Q: What does r²SCAN give for ordered Mo0.5W0.5Cr5 (Pmma, no. 51) (2/2 superlattice)?
A: The average distance from W to its 8 nearest neighbors is 2.539 Å.